{"formula": "Rb₂LiCu₃F₁₂", "sg": "R3̄m, no. 166", "xc": "r²SCAN", "largest sphere-integrated spin magnetisation [μ_B]": 1.17}
{"formula": "calcium gadolinium aluminate (CaGdAlO₄)", "sg": "I4mm, no. 107", "xc": "r²SCAN", "largest sphere-integrated spin magnetisation [μ_B]": 6.85}
{"formula": "CaCoTa₂N₄", "sg": "Cmcm, no. 63", "xc": "r²SCAN", "largest sphere-integrated spin magnetisation [μ_B]": 1.53}
{"formula": "Ta₂FeRu₅B₂", "sg": "P4/mbm, no. 127", "xc": "r²SCAN", "largest sphere-integrated spin magnetisation [μ_B]": 3.23, "avg. spin splitting (VBM − 1 eV to VBM) [eV]": 0.019, "avg. spin splitting (CBM to CBM + 1 eV) [eV]": 0.018, "maximum spin polarisation of the current [%]": 0.0, "energy of the lowest competing magnetic order relative to the lowest altermagnetic order [meV per magnetic atom]": 16}